Calculated properties

Crystal	Symmetry	Case	Functional	Remark	Result
SrCuAs	P63/mmc	-	DFT (LDA)	-	average volume per atom 21.0 Å³ per atom
HfNi4	I4/m	same cell size and shape as TaNi4	r²SCAN-L	-	mean density of states in a window of roughly ±0.2 eV centred on E_F 1.044 states/eV per atom
InAlPAs	Pmc21	-	PET-OMat-S (machine-learned potential)	-	average volume per atom 24.8 Å³ per atom
ordered Sc0.875Ga0.125N	I4/mmm	-	TASK	-	average electron effective mass 0.29 m₀
W4MoC4	I4/m	-	PET-MAD-S 1.6 (machine-learned potential)	without LO-TO splitting	ω_max(Γ) 692 cm^-1
ZnTa2O6	Imm2	-	r²SCAN+D3(BJ)	-	average high-frequency dielectric constant 5.100; direction-averaged n(0) 2.258
SrCuAlSi2	I-4m2	-	MACE-MPA-0 (machine-learned potential)	without LO-TO splitting	ω_max(Γ) 338 cm^-1
InGa2AlP4	P3m1	same cell size and shape as InGa2AlAs4	PET-MAD-S 1.6 (machine-learned potential)	-	lowest Γ-point phonon frequency excluding acoustic modes (imaginary reported as negative) 56.59 cm^-1
PdSnSb	F-43m	on the lattice of NiSnSb	DFT (r2SCAN)	-	mean density of states in a window of roughly ±0.2 eV centred on E_F 0.518 states/eV per atom; average Fermi velocity 7.803 10⁵ m/s
CdCN2	R-3m	uniaxial strain ∥ [11-20]: -0.75%	DFT (r2SCAN)	-	lowest Γ-point phonon frequency excluding acoustic modes (imaginary reported as negative) 193.1 cm^-1; average high-frequency dielectric constant 4.146; direction-averaged n(0) 2.036
KLaO2	P63/mmc	-	r²SCAN+D4	-	ΔE_f -2.89 eV/atom
Mg3HgS2Se2	Pmm2	-	HSEsol+SOC	-	average electron effective mass 0.21 m₀